With HSE06+D3(BJ), we obtain for ordered Ta0.5Nb0.5PtS3Se (space group Cm) (biaxially strained by -4.5% in the (001) plane, cell otherwise fixed) a density of states within about 0.4 eV of the Fermi level of 0.221 states/eV per atom, an energy relative to the unstrained cell of 45.12 meV/atom and a mean in-plane stress, positive in tension of -10.00 GPa.